We ran PBE on potassium aurate (KAuO2) [Cmcm] (-2% uniaxial strain along [001]) (remark: doubtful: the k-points may have missed a band edge, or a crossing of bands) and found that its CBM effective mass is 1.09 mₑ. We ran revPBE on BeCd2ZnSe4 [Pm] (+1.5% biaxial strain in the (100) plane, other dimensions held) and found that its CBM effective mass is 0.11 mₑ. We ran r2SCAN on karrooite (MgTi2O5) [Cmcm] (remark: doubtful) and found that its CBM effective mass is 1.89 mₑ. When YNbO4 [P-4m2] (at 4 GPa) is calculated with LDA (remark: doubtful), the CBM effective mass is 0.54 mₑ.